At the DFT (r2SCAN) level, O diffusion along the coincidence interface of Ir(111) with N-terminated wurtzite AlN(000-1) (coincidence-site match of 4:3 surface cells, θ = 30°, AlN strain 1%, 1%) (remark: this method missed its lab check; an idealized interface; metastable, as the host can rebuild around the defect) shows a relative stability of the O interstitial (energy above the lowest-energy O state there) of 0.00 eV.